Formula; Space group; Functional; Remark; ΔEf [eV/atom]
AgPdCuSn; I-4m2; r2SCAN+SOC; -; -0.12
orthorhombic Ti₅Pt; Cmmm; DFT-PBEsol; -; -0.36
orthorhombic Cd₂HgSeTe₂; Imm2; r2SCAN+D4+SOC; -; -0.46
orthorhombic SrYAgSe₃; Cmcm; optB88-vdW; doubtful: it includes the strain energy of another functional's geometry; -1.58
rhombohedral RbZn₂BO₃Cl₂; R32; r2SCAN+D4; -; -2.06
W2IrRh; P4/mmm; DFT-PBEsol; -; -0.24
monoclinic LiReCl₆; C2/m; rVV10; -; -1.10
rhombohedral NiAl₄; R3̄m; hybrid DFT (HSE06); -; -0.20
monoclinic MgBi₂O₆; C2/m; optB88-vdW; -; -1.32
Zn3S2Se; Pmn21; PET-OMAD-S (machine-learned potential); -; -0.77
tetragonal Sr₂ScLaIr; P4/mmm; revTPSS; -; 0.19
trigonal WNbC; P3̄m1; r2SCAN+SOC; -; -0.33
rhombohedral Sr₂IrNi; R3m; HSE06+D3(BJ); -; -0.04
trigonal NaLiMgS₂; P3m1; MS1; -; -1.45
tetragonal ordered Mg₀.₄Hg₀.₆O; I4/mmm; DFT-PBEsol; -; -1.11
rhombohedral KNaLiP; R3m; OFR2; -; -0.43